Computed values

According to LAK, Hf3Cu4As2 (P-62m) has a density of states within about 0.2 eV of the Fermi level of 0.324 states/eV per atom. At the BLYP level, Ta2NbAl6 (C222) shows a density of states within about 0.2 eV of the Fermi level of 0.740 states/eV per atom. At the WC level, Ni6ZnAlC2 (P4/mmm) shows a density of states within about 0.2 eV of the Fermi level of 0.535 states/eV per atom. According to DFT-PBEsol, MnCo3PbGa3 (R3) (-2% (0001) biaxial strain) (remark: doubtful) has a density of states within about 0.2 eV of the Fermi level of 0.385 states/eV per atom and a spin polarisation near the Fermi level of -18.22 %. At the DFT-PBEsol level, PtPd3SiGe3 (Pm) shows a density of states within about 0.2 eV of the Fermi level of 0.293 states/eV per atom. At the DFT-PBEsol level, MoGeSi (I4mm) (+3% biaxial strain in the (001) plane, other dimensions held) (remark: doubtful) shows a density of states within about 0.2 eV of the Fermi level of 0.130 states/eV per atom. At the DFT-PBEsol level, MnPtNi6 (Fm-3m) (+0.75% [001] uniaxial strain) shows a density of states within about 0.2 eV of the Fermi level of 1.228 states/eV per atom, a largest spin moment on one atom of 3.430 μB, an energy relative to the unstrained cell of 0.331 meV/atom and a uniaxial stress, positive in tension of 1.301 GPa. According to DFT (LDA), germanium monohydride (P4_2/mmc) has a density of states within about 0.2 eV of the Fermi level of 0.285 states/eV per atom and a mean Fermi velocity of 11.41 10⁵ m/s.